Calculations on NbCo2Al3 [P4/mmm] with BLYP yield a density of electronic states g(E) within roughly 0.4 eV on either side of the Fermi level of 0.548 states/eV per atom.

Calculations on BaSr2Mg3O6 [C2] with hybrid DFT (HSE06) yield a ρ_calc of 4.217 g cm⁻³, a mean nearest-neighbour (NN) spacing of 2.090 Å, a unit-cell parameter a of 10.02 Å, a lattice constant b of 5.736 Å, a c-axis length of 6.601 Å and a cell angle beta (conventional cell) of 90.88 °.

Calculations on a neutral vacancy on the indium sublattice in C1 In1 Zr2 [#166] (supercell of 52 atoms) with DFT (r2SCAN) yield a mean radial displacement of the defect's first coordination shell (positive outward) of -0.021 Å and a maximum host-atom displacement Δr_max of 0.064 Å.

With DFT (r2SCAN), we obtain for Mo substituting for W (site 4 of 4) in NbW4AlN6 [P3m1] (6.25% Mo) (remark: doubtful: the cells may differ in a second way, such as a distortion that only some of them made, so their differences needn't come from the stated change) a unit-cell parameter a of 2.984 Å, a c-axis length of 18.26 Å, an average nearest-neighbor distance at the 4-coordinate dopant site of 2.041 Å and a relative change in volume per atom of 0.123 %.

Calculations on the (311) surface of L12 FePd3 [Pm-3m] (4.6 Å film) with PET-OMat-S (machine-learned potential) yield a specific surface energy of 1.60 J m⁻².

With r2SCAN-L, we obtain for a neutral vacancy on the iodine sublattice in Cl4 Cs2 I2 Nb1 [#139] (36-atom supercell, referenced to the pure elements) (remark: doubtful: it includes the strain energy of another functional's geometry) a ΔEf of 2.25 eV.

Calculations on H1 In1 K1 [#166] with HLE17 yield a theoretical E_LUMO − E_HOMO of 0.000 eV.

Calculations on SrCa3Hf4Sb8 [R-3m] with DFT (PBEsol) yield a volume of 27.4 Å3/atom.

With DFT (r2SCAN), we obtain for the (11-20) surface of Co1 Ge2 Sr1 [#166] (thickness t = 4.0 Å) a density of electronic states g(E) within roughly 0.2 eV on either side of the Fermi level of 0.510 states/eV per atom and a max. atomic spin moment ms of 1.815 μ_B.

Calculations on substitutional germanium on the tin site in antiperovskite Ca3SnO [#221] (1 in every 8 substituted) with vdW-DF-cx yield a theoretical E_LUMO − E_HOMO of 0.000 eV.

With OFR2, we obtain for Pt4 V1 [#87] (remark: doubtful: it includes the strain energy of another functional's geometry) a formation energy of -0.38 eV per atom.

Calculations on Br4 Li1 Mn1 Na1 [#82] with PBEsol+DMFT yield a largest persistent d-electron local moment in the paramagnet of 4.857 μ_B and a maximum short-time (τ = 0) d-shell moment of 4.871 μ_B.

With OFR2, we obtain for a film, in (001) orientation, of Ag1 Hf1 (thickness of about 13 Å, with substitution of the outermost Hf by Zr) a work function φ of 4.08 eV.

Calculations on a 2D sheet of Mg1 O6 Si2 Sn1 with hybrid DFT (HSE06) yield a theoretical maximum bandgap in the neighbourhood of the Fermi energy of 4.573 eV and a theoretical E_LUMO − E_HOMO of 4.573 eV.

Calculations on the (10-10) surface of Au3 Cu1 In2 Sn6 [#164] (thickness t = 11.4 Å) with HISS yield a theoretical Eg of 0.00 eV.

With HSE06+D3(BJ), we obtain for Sb3AsS6 [Pmc21] a theoretical Eg of 1.45 eV.

With DFT (r2SCAN), we obtain for the (001) surface of Ta2W [I4/mmm] (14.6 Å film) a mean nearest-neighbour (NN) spacing of 2.747 Å, a slab thickness d between the centres of the outermost atoms of 12.74 Å and a shortest interatomic distance of 2.695 Å.

With r2SCAN+D3(BJ), we obtain for substitutional rhenium on the gallium site in beta-GaS (1 in every 16 substituted) (remark: doubtful: the moment doesn't fit the electron count, so bands are partly filled on this k-mesh) a total spin magnetic moment of the cell of 1.125 μ_B and a max. atomic spin moment ms of 0.817 μ_B.

With DFT (PBEsol), we obtain for Hf1 Ir1 Ni1 Zr1 [#216] a density of electronic states g(E) within roughly 0.4 eV on either side of the Fermi level of 0.873 states/eV per atom.

With hybrid DFT (HSE06), we obtain for a neutral arsenic antisite on the beryllium site in ordered Na0.5Li0.5BeAs [#164] (54-atom supercell, referenced to the pure elements) (remark: doubtful: it includes the strain energy of another functional's geometry) a ΔEf of 2.77 eV.

Calculations on the (11-20) surface of Lu2 Mg1 O6 Ti1 [#148] (thickness t = 5.4 Å) with r2SCAN+rVV10 yield a conduction band minimum below the vacuum level of 2.61 eV.

With PBEsol+DMFT, we obtain for the (11-20) surface of Co1 Mo1 Ru4 [#187] (thickness t = 4.0 Å) a largest persistent d-electron local moment in the paramagnet of 1.210 μ_B, a maximum short-time (τ = 0) d-shell moment of 1.802 μ_B and a ratio of the quasiparticle effective mass to the band mass of 2.272.

Calculations on substitutional carbon on the gallium site in hexagonal GaTe [#194] (1 in every 16 substituted) with rVV10 yield a density of electronic states g(E) within roughly 0.4 eV on either side of the Fermi level of 0.109 states/eV per atom.

Calculations on a neutral Sb-on-Hf antisite (4-fold site) in Hf5Sb3 [Fmmm] (32-atom cell) with DFT (PBEsol) yield a density of electronic states g(E) within roughly 0.4 eV on either side of the Fermi level of 0.473 states/eV per atom.

Calculations on the (0001) surface of Co3 Ti4 [#176] (thickness t = 8.4 Å) with vdW-DF-cx yield a work function φ of 3.59 eV.

Calculations on W substituting for Mn in a sheet of MgMn2O8 (1 in 6) with DFT (PBEsol) (remark: doubtful: the run may have ended in a false, metastable or unconverged electronic or spin state) yield a max. atomic spin moment ms of 0.349 μ_B.

Calculations on Ni3 Pd1 [#12] with hybrid DFT (HSE06) (remark: doubtful: the cells may be in different spin or electronic states, so their differences needn't come from the stated change) yield a density of electronic states g(E) within roughly 0.2 eV on either side of the Fermi level of 0.254 states/eV per atom, a degree of spin polarisation around EF of -10.29 % and a max. atomic spin moment ms of 1.097 μ_B.

Calculations on a sheet of Hf2TaSe6 with DFT-LDA (remark: doubtful) yield a density of electronic states g(E) within roughly 0.4 eV on either side of the Fermi level of 0.397 states/eV per atom.

Calculations on Sr substituting for Y in Ba2YB2O6Cl [P21/m] (1 in 4) with hybrid DFT (HSE06) yield a theoretical maximum bandgap in the neighbourhood of the Fermi energy of 5.311 eV, a theoretical E_LUMO − E_HOMO of 0.230 eV, a total spin magnetic moment of the cell of 1 μ_B and a max. atomic spin moment ms of 0.105 μ_B.

Calculations on NbW [Amm2] with r2SCAN-L yield a density of electronic states g(E) within roughly 0.2 eV on either side of the Fermi level of 0.663 states/eV per atom.

With HISS, we obtain for the (010) surface of NbW4Mo2 [Fmm2] (8.9 Å film) a work function φ of 4.86 eV.

With r2SCAN+rVV10, we obtain for the (11-20) surface of C1 Cr1 Mo2 N2 [#187] (thickness t = 4.2 Å) a specific surface energy of 3.21 J m⁻².